{"compound": "titanium substituted for silicon at the (110) twin boundary in MnP-structured NiSi", "system": "substituting for Si 3.3 Å from the boundary plane, one solute atom per 0.68 nm²", "method": "r2SCAN meta-GGA", "remark": "not checked against measurements", "solute segregation energy, referenced to a substitutional site in bulk NiSi (negative values favour segregation) [eV]": -0.26}